Calculated properties

Compound; Space group; System; Theory; Remark; Result
Ru(0001), with a quarter layer of O in hcp hollows (2×2); -; "C atom (in C6H5S; bonded to H and 2 C, and to Ru of the surface; C-C 1.44 to 1.45 Å, C-surface Ru 2.20 Å; one of 3 alike) of reacted PhSH (split into C6H5S (on O and Ru) and H (on Ru)), coverage 0.99 per nm²"; PBEsol ΔSCF on r2SCAN+rVV10 geometries; "not checked against measurements; other products may be lower"; core-level C 1s binding-energy shift (relative to C bonded to H and 2 C in gaseous PhSH, 1.39 and 1.39 Å from its heavy neighbours, after adding the adsorbate-free surface's work function) -1.10 eV
HfO2(-111) (monoclinic, hydroxylated, 2.3 terminal OH nm⁻² + 2.3 bridging OH nm⁻²); -; "C atom (in C4H10Al; bonded to 2 H, C and Al; C-C 1.53 Å, C-Al 2.01 Å) of the adsorbed product of the step O-H* + AlEt3 → O-AlEt2* + C2H6, surface concentration Γ = 0.76 nm⁻²"; HSE06 ΔSCF on r2SCAN+rVV10 geometries; "not checked against measurements; the product may have lower forms"; C 1s CLS (ref. C bonded to 2 H, C and Al in AlEt3 gas) -0.76 eV
clean (110) surface of RuAl; -; "C atom (in C4H9S; bonded to 2 H and 2 C; one of 2 alike) of reacted BuSH (split into C4H9S (on Ru) and H (on Ru)), surface concentration Γ = 1.00 nm⁻²"; RPBE ΔSCF on r2SCAN+rVV10 geometries; "not checked against measurements; other products may be lower"; core-level C 1s binding-energy shift (relative to C bonded to 2 H and 2 C in gaseous BuSH, 1.52 and 1.53 Å from its heavy neighbours, after adding the adsorbate-free surface's work function) -1.30 eV
diamond cubic Si; Fd-3m; Ge on Si's site next to interstitial C, charge 0, atom: C with 3 Si at 1.73 to 1.81 Å, part of the defect; PBEsol ΔSCF on r2SCAN geometries; "such values missed their lab check; one k-point can split like atoms by about 0.3 eV"; C 1s core-level binding energy shift relative to substitutional C on the Si site in charge state 0 -2.29 eV